{"formula": "cubic C(111) contacted by cubic HfRu(111), lattice match 4", "xc": "r²SCAN+rVV10 with HSE06 band edges", "remark": "this method failed a lab check: a barrier's change between two metals on one substrate", "n-type SBH [eV]": 4.11, "p-type SBH [eV]": 1.19}
{"formula": "Rh2Si/BeTe(001) Schottky junction", "xc": "r²SCAN with HSE06 band edges", "remark": "this method failed a lab check: a barrier's change between two contacts on one III–V crystal; this method failed a lab check: a barrier's change between two nitrides or other such compounds on Si or Ge", "n-type SBH [eV]": 2.14, "p-type SBH [eV]": 0.270}
{"formula": "cubic AlSb(110) contacted by cubic NbC(100), lattice match 2", "xc": "r²SCAN+rVV10 with HSE06 band edges", "remark": "this method failed a lab check: a barrier's change between two metals on one substrate", "n-type SBH [eV]": 1.13, "p-type SBH [eV]": 0.420}
{"formula": "hexagonal WB2(0001) on cubic ZnS(110)", "xc": "r²SCAN+rVV10", "shortest nearest-neighbor distance across the interface [angstrom]": 2.43, "interface dipole [eV]": 0.727}